Simulation summary

Formula; Space group; Method; Optical dielectric constant (real part, 633 nm); Dielectric loss factor ε″ at 633 nm wavelength
NbTaC; No. 12; r2SCAN; 5.7; 22
Ga2CuNb; No. 123; r2SCAN; 9.3; 15